Calculated properties

| crystal | space group | system | theory | remark | energy stored in the relaxed damage [eV] |
|---|---|---|---|---|---|
| WS2 | - | S recoil, 2H polytype, bonded to 3 W, 150-atom cell at 0 K, at r2SCAN+rVV10's lattice, kicked along [0.7 0.3 -1 0.48], 31° from pointing at a bonded neighbour, on a line that passes 0.8 Å from the S atom 4.4 Å ahead, one trajectory after a recoil of 56.3 eV | HSE06 on r2SCAN geometries | not checked against measurements | 6.57 |
| GaSb | F-43m | recoiling Sb atom, bonded to 4 Ga, 144-atom cell at 0 K, kicked along [0.17 -1 0.01], 48° from pointing at a bonded neighbour, on a line that passes 1.8 Å from the Ga atom 4.8 Å ahead, one trajectory after a recoil of 15.7 eV | DFT-r2SCAN | not checked against measurements | 1.42 |
| Sb2Te3 | - | recoiling Te atom, tetradymite structure, bonded to 6 Sb, 140-atom cell at 0 K, at r2SCAN+rVV10's lattice, kicked along [0.61 -1 0.39 -0.08], 37° from pointing at a bonded neighbour, on a line that passes 1.6 Å from the Te atom 4.0 Å ahead, one trajectory after a recoil of 20.6 eV | RPBE on r2SCAN geometries | not checked against measurements | 1.92 |
| HfO2 | - | O recoil, monoclinic baddeleyite structure, axes a < b < c, β = 99°, bonded to 3 Hf, 192-atom cell at 0 K, kicked about 3° off [010], 40° from pointing at a bonded neighbour, on a line that passes 1.2 Å from the O atom 2.5 Å ahead, one trajectory after a recoil of 22.6 eV | HSE06 on r2SCAN geometries | not checked against measurements | 5.12 |
| InGaAs2 | - | As recoil, CuAu-ordered zinc blende structure, bonded to 2 Ga and 2 In, 144-atom cell at 0 K, kicked along [1 -0.15 -0.7], 42° from pointing at a bonded neighbour, on a line that passes 1.1 Å from the As atom 4.2 Å ahead, one trajectory after a recoil of 15.7 eV | PBEsol on r2SCAN geometries | not checked against measurements | 4.86 |
| GaN | P6_3mc | N recoil, wurtzite structure, bonded to 4 Ga, 192-atom cell at 0 K, kicked along [0.45 -1 0.55 0.56], 32° from pointing at a bonded neighbour, on a line that passes 1.0 Å from the Ga atom 1.6 Å ahead, one trajectory after a recoil of 15.7 eV | PBEsol on r2SCAN geometries | not checked against measurements | 6.79 |
| MgO | Fm-3m | recoiling O atom, bonded to 6 Mg, 184-atom cell at 0 K, kicked about 3° off [211], 33° from pointing at a bonded neighbour, on a line that passes 1.1 Å from the Mg atom 1.8 Å ahead, one trajectory after a recoil of 42.8 eV | PBEsol on r2SCAN geometries | not checked against measurements | 9.35 |